First-principles data

Na$_4$La$_3$Sn$_4$ (Immm, orthorhombic), spin-restricted; r2SCAN; D$_{calc}$: 5.07 g cm⁻³; cohesive energy (E$_{coh}$): 3.15 eV/atom; electronic density of states at the Fermi level N(E$_F$): 0.355 per eV per atom
post-perovskite Al$_2$O$_3$; GW (G₀W₀@r2SCAN); theoretical electronic band gap: 7.87 eV [measured: Al2O3 (phase not stated): band gap 8.8 eV (direct)]
Cu2HgSiTe2S2 (C2); r2SCAN+rVV10; theoretical electronic band gap: 0.40 eV
CaY$_2$O$_4$ (Pnma, orthorhombic); HSE06; V/N: 13.8 A^3/atom